- InAg$_2$Ca (space group Fm$\bar{3}$m): HSE06 hybrid DFT theoretical E$_g$ 0.0 eV